First-principles data

- orthorhombic MoSeTe (Pmn21, No. 31), sheet, 1L: LDA (remark: doubtful: it includes the strain energy of another functional's geometry) ΔHf -0.4 eV/atom